monoclinic C6H8Cl2N4S2 [#14] / r2SCAN+rVV10 shifted to the HSE06 gap / onset of direct absorption at 1 per μm 3.73 eV / computed onset above band gap 0.22 eV / onset of direct absorption at 10 per μm 3.75 eV / direct absorption at 589 nm 0.00 per μm / efficiency of an ideal solar cell 0.5 μm thick by direct absorption 0.4 %